Fe3PtNi4 [Pmmm] was studied in r2SCAN meta-GGA, where its density of states N(E) averaged over approximately E_F ± 0.4 eV equals 0.705 states/eV per atom, its spin polarisation in the vicinity of the Fermi level equals -57.70 % and its maximum spin magnetic moment on a single atom equals 3.209 μ_B. La2NiSb [Pnma, orthorhombic] was studied in SevenNet-0 (machine-learned potential), where its formation enthalpy equals -0.82 eV atom⁻¹.